Calculated properties

Calculations on gaseous Sc(NMe2)2(OH) (name: bis(dimethylamido)(hydroxo)scandium) with binary-encounter-Bethe (BEB) theory on G0W0 levels//ωB97X-D3(BJ) (remark: not checked against measurements) yield a total electron-impact ionization cross section at 50 eV of 22.7 Å², a total electron-impact ionization cross section at 70 eV of 24.0 Å², a total electron-impact ionization cross section at 100 eV of 23.4 Å², a total electron-impact ionization cross section at 200 eV of 18.7 Å², a total electron-impact ionization cross section at 500 eV of 11.0 Å² and a total electron-impact ionization cross section at 1000 eV of 6.70 Å².

With ωB97X-D3(BJ), we obtain for the pre-reactive complex in the gas-phase reaction of MoI₄ with CH₃CH(CH₃)OH forming Mo(CH₃CH(CH₃)O)I3 and HI (triplet) a Mo-I distance (bond that the reaction breaks) of 2.58 Å, a Mo-I Mayer bond order (bond that the reaction breaks) of 1.12, a H-O distance (bond that the reaction breaks) of 0.97 Å, a H-O Mayer bond order (bond that the reaction breaks) of 0.93, a Mo-O distance (bond that the reaction forms) of 2.25 Å and a Mo-O Mayer bond order (bond that the reaction forms) of 0.24.

Calculations on the etch step (*O)2(*SiCl)SiCl + Cl(g) → (*O)2SiCl2 + *SiCl• (Cl• breaking the Si-Si dimer bond; O inserted in two of its back bonds) on Si(100)(2×1)-Cl, one Cl atop each dimer atom (1.18 nm² cell) with HSE06-D3(BJ)//r2SCAN+rVV10 (remark: this method missed its lab check on barriers; a lower path may exist; its electronic state is in doubt; semilocal DFT tends to lower or remove radicals' barriers; without the halogen atom's spin-orbit coupling) yield a transition-state energy (relative to the separated reactants) of 0.32 eV.

Calculations on WCl5 adsorbed on fluorinated wurtzite ZnO(10-10), with 11.9 F per nm² (coverage 0.75 per nm², intact) with HSE06-D3//r2SCAN+rVV10 (remark: not checked against measurements; partly dissociated, with a bond stretched by over 18%; the surface is metastable, as it has a lower form; at best metastable, as a reacted form is lower in r2SCAN+rVV10; a bond of the surface opens) yield an adsorption energy (negative if bound) of -2.02 eV.

With r2SCAN meta-GGA, we obtain for an O atom (bonded to 1 In and 2 Ga; 3.75 Å from the defect) at an O vacancy holding one H (charge -1; as H on metal; the missing O was bonded to 1 In, 1 Ga and 1 Zn; nearest metals Ga at 1.5 Å, In at 1.8 Å, Zn at 2.3 Å, In at 3.4 Å and Ga at 3.6 Å) in amorphous 1:4:1 indium-gallium-zinc oxide (remark: such values missed their lab check; a learned potential made the glass; metals trap two of the electrons, and in HSE06 such forms are almost never as stable as charge +1) a quadrupole coupling C_Q of ¹⁷O of 5.89 MHz and a field-gradient asymmetry η of 0.56.

Calculations on a Zn atom (bonded to 5 O; to 3 O without the defect; 2.26 Å from the defect) at an O vacancy with one H 4.6 Å away (charge +1; as H on metal; the missing O was bonded to 1 In and 3 Zn; the metals nearest to the vacant site are Zn at 1.9 Å, Zn at 2.3 Å, In at 2.6 Å, Zn at 2.9 Å and Ga at 3.2 Å) in a-InGaZnO₄ cooled at a rate of 270 × 10¹² K/s with HSE06 on r2SCAN geometries (remark: such values missed their lab check; a learned potential made the glass; includes a lasting rearrangement of the glass) yield a quadrupole coupling C_Q of ⁶⁷Zn of 28.6 MHz.

With LAK on r2SCAN geometries, we obtain for a Ga atom (bonded to 4 O at 1.80 to 1.94 Å) in amorphous indium gallium oxide with an atomic In:Ga ratio of 1:1 (defect-free, quenched sample 5) (remark: such values missed their lab check; a learned potential made the glass) a quadrupole coupling C_Q of ⁷¹Ga of -28.1 MHz.

With RPBE//r2SCAN+rVV10, we obtain for the reaction O-H* + Hf(MeCp)2Me(OMe) → O-Hf(MeCp)2Me* + MeOH (first ligand exchange) on hydroxylated monoclinic HfO₂(-111) with 2.3×10¹⁴ cm⁻² terminal and 2.3×10¹⁴ cm⁻² bridging OH groups (1.31 nm² cell) (remark: r2SCAN+rVV10 missed its lab check on barriers; a lower path may exist) an activation barrier (largest rise from a minimum to a saddle) of 0.46 eV, a transition-state energy (relative to the separated reactants) of 1.80 eV and a reverse barrier (largest rise from a minimum to a saddle) of 0.42 eV.

Calculations on the etch step (*Ge)2GeCl2 + HF(g) → (*Ge)GeCl2F + *GeH (HF breaking the Ge-Ge back bond; once the site has reacted with 1 Cl2) on dimerized Ge(100)-(2×1) with one terminal Ge-Cl bond per dimer atom (1.28 nm² cell) with transition-state theory on HSE06-D3(BJ)//r2SCAN+rVV10 (remark: r2SCAN+rVV10 missed its lab check on barriers; includes the strain of a crowded layer) yield a log10 of the rate of crossing the barrier in s⁻¹ (from the gas at 1 Torr, per free site, 25 °C) of -11.0, a log10 of the rate of crossing the barrier in s⁻¹ (from the gas at 1 Torr, per free site, 250 °C) of -4.6, a log10 of the rate of crossing the barrier in s⁻¹ (from the gas at 1 Torr, per free site, 600 °C) of -1.0, a log10 of the rate constant of crossing the barrier in s⁻¹ (from the adsorbed state, 25 °C) of -4.7 and a log10 of the rate constant of crossing the barrier in s⁻¹ (from the adsorbed state, 250 °C) of 3.3.

Calculations on the etch step CH2F2(g) → CH2F (on 1 Ge) + F (on 1 Si) (CH2F2 breaking its C-F bond) on unpassivated Si₀.₅Ge₀.₅(100), p(2×2) buckled-dimer reconstruction (1.22 nm² cell) with r2SCAN+rVV10 (remark: its k-points omit Γ, so the gap may be too wide; one random arrangement of the alloy) yield a highest occupied level of the slab (before the step, relative to vacuum) of -5.29 eV and a lowest unoccupied level of the slab (before the step, relative to vacuum) of -4.72 eV.

With r2SCAN meta-GGA, we obtain for an O atom (bonded to 1 In and 2 Zn; to 2 In and 2 Zn without the defect; 3.00 Å from the defect) at an O vacancy holding one H (charge +1; as H on metal; the missing O was bonded to 1 Ga and 3 Zn; nearest metals Zn at 1.8 Å, Zn at 2.0 Å, Zn at 2.3 Å, Ga at 2.9 Å and Zn at 3.4 Å) in amorphous 2:1:3 indium-gallium-zinc oxide (remark: not checked against measurements; a learned potential made the glass; without the cell's charged background, about 0.2 eV higher per unit of positive charge; with the core hole its sign may differ) an initial-state O 1s binding-energy shift (relative to its element's mean in the defect-free film) of -0.24 eV and an initial-state O 1s binding-energy shift (relative to the same atom without the defect) of 0.10 eV.

With r2SCAN meta-GGA, we obtain for the Si–F complex (Si_Y–F_O) in C-type Y₂O₃ (in its lowest form at each charge) (remark: not checked against measurements) a lowest principal value of the elastic dipole (positive if it expands the crystal) (charge 0) of -9.4 eV, a middle principal value of the elastic dipole (positive if it expands the crystal) (charge 0) of -5.2 eV and a highest principal value of the elastic dipole (positive if it expands the crystal) (charge 0) of 8.0 eV.

Calculations on an O atom (bonded to 2 In and 2 Ga; 3.94 Å from the defect) at interstitial H (charge -1; as H on metal; nearest metals Ga at 1.7 Å, In at 2.3 Å, Ga at 2.9 Å, Ga at 3.2 Å and In at 3.3 Å) in amorphous indium gallium oxide with an atomic In:Ga ratio of 3:1 with r2SCAN meta-GGA (remark: such values missed their lab check; a learned potential made the glass; usually not the lowest form at this charge) yield a quadrupole coupling C_Q of ¹⁷O of -2.43 MHz and a field-gradient asymmetry η of 0.64.

With r2SCAN meta-GGA, we obtain for W on Hf's site next to interstitial H in HfZrO4 (Pc) (net spin 1 μB at charge -2 and 0 μB at charge -3, in a metastable form at charge -3) (remark: such values missed their lab check) a relaxation energy (charge -2, from the geometry of charge -3) of 0.67 eV, a Huang Rhys factor (charge -2, from the geometry of charge -3) of 18, an effective phonon energy (charge -2, along the -2/-3 configuration coordinate) of 27 meV, a relaxation energy (charge -3, from the geometry of charge -2) of 0.58 eV, a Huang Rhys factor (charge -3, from the geometry of charge -2) of 15 and an effective phonon energy (charge -3, along the -2/-3 configuration coordinate) of 25 meV.

With optB86b-vdW on r2SCAN geometries, we obtain for Ir diffusion via vacancies in TaC (#225) (on C's site, paired with a vacancy of C) (remark: the same calculation in r2SCAN missed its lab check) an activation energy of diffusion at a fixed vacancy concentration of 2.90 eV.

Calculations on a 6-layer stack of BN in Ab Ca Ab Bc Ca Ab stacking (sites lettered from the bottom, anions in capitals) with rev-vdW-DF2 with spin-orbit coupling (remark: not checked against measurements) yield a share of the conduction band minimum on layer 5 from the bottom of 39 % and a share of the conduction band minimum on layer 6 from the bottom of 32 %.

With r2SCAN meta-GGA, we obtain for an Y substitutional on Ta (Y_Ta) in Ta₄N₅ (#87) a Bader charge of Y of 1.86 e, a magnetic moment of Y of 0 μB, a relaxation volume of 8.2 Å³ and a shortest Y-N distance of 2.22 Å.

With LAK on r2SCAN+rVV10 geometries, we obtain for 2H-MoS2 (P63/mmc) with As on 1.56% of the S sites (5.8×10²⁰ cm⁻³) (bulk layered crystal, periodic array of neutral dopants, at the undoped r2SCAN+rVV10 lattice, no spin-orbit coupling) (remark: not checked against measurements) an energy of the conduction valley at K relative to the band edge (undoped host) of 0.038 eV and a change on doping in the energy of the conduction valley at K relative to the band edge of 0.013 eV.

With r2SCAN on HSE06 geometries, we obtain for Si on Ga's site next to Zn on Ga's site in β-Ga2O3 (C2/m) (charge +1, spin 1/2, on the Ga site with 4 O at a mean 1.84 Å and the Ga site with 4 O at a mean 1.84 Å, about C1 symmetry, nucleus: O with 2 Ga at 1.91 to 2.03 Å and 1 Zn at 2.02 Å, with the most spin) a quadrupole coupling eQVzz/h of ¹⁷O of -7.58 MHz and a net spin on the atom (in its Voronoi cell) of 0.627 electrons.

With LAK on r2SCAN geometries, we obtain for a Ga atom (neighbours O at 1.84, 1.85 and 1.87 Å; H at 1.59 Å; nearest metal Ga at 3.27 Å; 1.59 Å from the defect) at an O vacancy holding one H (charge +1; as H on metal; the missing O was bonded to 2 In and 1 Ga; nearest metals Ga at 1.7 Å, In at 2.4 Å, In at 2.6 Å, In at 3.3 Å and In at 3.6 Å) in amorphous 4:1:1 indium-gallium-zinc oxide (remark: such values missed their lab check; a learned potential made the glass; the sign means little, as η is near 1) a quadrupole coupling C_Q of ⁷¹Ga of 8.9 MHz and a field-gradient asymmetry η of 0.96.

With ωB97M-V/C-PCM//B3LYP-D4, we obtain for aqueous Ge–Ge hydrolysis of the germanium model cluster Ge(GeH₃)(OH)₂–GeH₃ (6 further explicit waters, in pure water, direct path with no adduct) (remark: this method missed its lab check) a Gibbs energy of the reactant complex relative to the separated reactants (25 °C) of 6.1 kJ/mol, a Gibbs energy of the first transition state relative to the separated reactants (Ge-O forms, Ge-Ge breaks and H transfer, 25 °C) of 130.8 kJ/mol, a Gibbs energy of the intermediate relative to the separated reactants (with the bond broken and a new group on the center, 25 °C) of 132.1 kJ/mol and a Gibbs energy of the product complex relative to the separated reactants (25 °C) of 5.1 kJ/mol.

With r2SCAN ΔSCF on r2SCAN+rVV10 geometries, we obtain for an O atom (bonded to C and Ti) of intact adsorbed Ti(OiPr)4 on bare Ru(0001) (coverage 0.63 per nm²) (remark: not checked against measurements) an initial-state part of the O 1s shift (relative to O bonded to C and Ti in gaseous Ti(OiPr)4, after adding the adsorbate-free surface's work function) of 2.03 eV.

Calculations on NiSi₂(s) formation via Ni(CO)₄(g) + 2 Si₂H₆(g) → NiSi₂(s) + 4 CO(g) + 2 H₂(g) + 2 SiH₄(g) with ωB97M(2) with measured sublimation enthalpies and rev-vdW-DF2's formation energy of the solid (remark: the same calculation in ωB97M-V missed its lab check) yield a reaction enthalpy at 298 K of 2.19 eV.

Calculations on one Hf atom on free-standing monolayer 1T-HfSe2 with one Se vacancy in the upper face with RPBE on r2SCAN+rVV10 geometries (remark: not checked against measurements; may not be converged; a trap on the path costs more to leave) yield a barrier to pass through the sheet from where it lands (from above) of 1.62 eV and a barrier to pass through the sheet from where it lands (from below) of 1.66 eV.

With DD-PBE0 on HSE06 geometries, we obtain for the Cl–Al complex (Cl_C–Al_Si) in 4H-SiC (4H polytype, charge +1, spin 1/2, on the hexagonal site of C and the hexagonal site of Si, about Cs symmetry, nucleus: C with 4 Si at 1.88 to 1.89 Å, 4.39 Å from the atom with the most spin) an isotropic ¹³C hyperfine coupling a of 22.6 MHz, an axial ¹³C hyperfine coupling b (A∥ = a + 2b) of 1.40 MHz and a net spin on the atom (in its Voronoi cell) of 0.015 electrons.

With HSE06 hybrid DFT, we obtain for vanadium (V, which isn't a vacancy) on Hf's site in HfSiO4 (I41/amd) (net spin 0 μB at charge +1 and 1 μB at charge 0) a mass-weighted displacement ΔQ between the charge states (+1/0) of 1.70 amu^½ Å and a largest displacement of an atom between the charge states (+1/0) of 0.10 Å.

With r2SCAN meta-GGA, we obtain for Re diffusion along the coincidence interface of Rh(111) with Ti-terminated TiN(111) (matched at 16:13 surface cells, rotated by 13.9°, TiN strained by -0.4% and -0.4%) (remark: this method missed its lab check; an idealized interface; metastable, as the host can rebuild around the defect; not relaxed in its magnetic state) an activation energy including any defect formation (along [-101]) of 4.06 eV, an activation energy including any defect formation (along [1-21]) of 4.06 eV, an activation energy in the easiest direction minus the bulk's of -0.38 eV and an activation energy in the easiest direction minus the bulk's, plus the segregation energy of -0.14 eV.

With transition-state theory on rev-vdW-DF2 on r2SCAN+rVV10 geometries, we obtain for one fluorine atom on free-standing single-layer hexagonal BN containing a single nitrogen vacancy (the relaxed defect's two sides differ, and one is called the upper) (remark: not checked against measurements; only between two bound sites, not for getting free; leaving the opening costs more; rough, by a factor of ten or more; no tunnelling) a log10 of the rate of crossing the barrier through the sheet in s⁻¹ (from where it lands from above, 25 °C) of -49.5 and a log10 of the rate of crossing the barrier through the sheet in s⁻¹ (from where it lands from above, 400 °C) of -14.8.

With optB86b-vdW, we obtain for a bilayer of HfSSe (S-Hf-Se from the bottom) on ZrS2 in AbC BcA stacking (sites lettered from the bottom, anions in capitals, strained to a common lattice) (remark: not checked against measurements) an electrostatic potential step (vacuum above minus below) of 8.5 mV, an interlayer shear mode of rigid layers of 10.7 cm-1 and an interlayer breathing mode of rigid layers of 33.4 cm-1.

With HSE06 on r2SCAN geometries, we obtain for a Zn atom (neighbours O at 1.99, 1.99, 2.12 and 2.41 Å; H at 1.69 Å; nearest metal In at 2.97 Å; 1.69 Å from the defect) at interstitial H (charge -1; as H on metal; nearest metals Zn at 1.7 Å, Zn at 1.9 Å, In at 2.3 Å, Zn at 2.5 Å and Zn at 3.1 Å) in amorphous In-Ga-Zn oxide (In:Ga:Zn = 5:1:6) (remark: such values missed their lab check; a learned potential made the glass; usually not the lowest form at this charge; includes a lasting rearrangement of the glass) a quadrupole coupling C_Q of ⁶⁷Zn of 22.5 MHz and a field-gradient asymmetry η of 0.82.

Calculations on a S substitutional on N (S_N) in wurtzite AlN (charge 0, spin 1/2, about Cs symmetry, nucleus: Al with 4 N at 1.88 to 1.91 Å, 3.26 Å from the atom with the most spin) with r2SCAN on HSE06 geometries (remark: the isotropic part lacks core polarization) yield an isotropic ²⁷Al hyperfine coupling a of 49.0 MHz and an axial ²⁷Al hyperfine coupling b (A∥ = a + 2b) of 1.41 MHz.

With r2SCAN-D4/SMD//B3LYP-D4, we obtain for the aqueous cleavage of the Si-C bond of SiF3-C≡CH (a cluster model of a low-k film, as made or after a plasma) by OH⁻ (3 further explicit waters, etchant at 1 mol/L, associative path) (remark: this method missed its lab check) a Gibbs energy of the reactant complex relative to the separated reactants (25 °C) of 25.1 kJ/mol, a Gibbs energy of the first intermediate relative to the separated reactants (adduct, 25 °C) of -83.0 kJ/mol, a Gibbs energy of the second transition state relative to the separated reactants (Si-C breaks, 25 °C) of -3.9 kJ/mol, a Gibbs energy of the second intermediate relative to the separated reactants (with the bond broken and a new group on the center, 25 °C) of -21.5 kJ/mol and a Gibbs energy of the product complex relative to the separated reactants (25 °C) of -135.9 kJ/mol.